{"formula": "intermetallic UFeGa5", "sg": "No. 123", "xc": "r2SCAN meta-GGA", "max. atomic moment [Bohr magnetons]": 2.26, "μ0M [T]": 0.00, "absolute DOS spin polarization at EF [%]": 0.0, "magnetic energy difference ΔE = E_other − EFM (lowest-energy other order) [meV per magnetic atom]": -215}